Ta at the Σ13 (510)[001] symmetric tilt grain boundary in bcc Mo, substituting for Mo 3.5 Å from the boundary plane, one solute atom per 0.76 nm² / r2SCAN (remark: this method missed its lab check) / E_seg vs. substitutional solute in bulk Mo (E_seg < 0: segregation favored) 0.03 eV